We ran PBEsol on trigonal CrMgTeO6 (P312, #149) (remark: without LO-TO splitting) and found that its highest phonon wavenumber at q = 0 (without LO–TO splitting) is 660 cm-1.